Simulation summary

short-circuited IrAl(001)/Zn0.67Mg0.33O(0001)/IrAl(001) capacitor with a wurtzite film and Al-terminated electrodes, 8 cation planes thick, ordered alloy with zigzag chains of the rarer cation, CsCl-type IrAl strained to fit the film, single domain, planes counted from the interface that the polarization points away from by r²SCAN+rVV10 (remark: not checked against measurements; the electrode is strained by up to 6.2%; an interface reacted) => out-of-plane polar cation-anion offset in cation plane 7 0.61 Å, out-of-plane polar cation-anion offset in cation plane 8 0.01 Å
shorted MIM capacitor with a wurtzite Al0.86B0.14N(0001) dielectric and Cu(111) electrodes, 8-cation-layer monodomain film, minority cations ordered in zigzag chains, sharp interfaces, fcc Cu electrodes strained to the film lattice, layer index increasing in the direction of the polarization by r²SCAN+rVV10 (remark: not checked against measurements; the electrode is strained by up to 6.1%) => out-of-plane polar cation-anion offset in cation plane 7 0.55 Å, out-of-plane polar cation-anion offset in cation plane 8 0.59 Å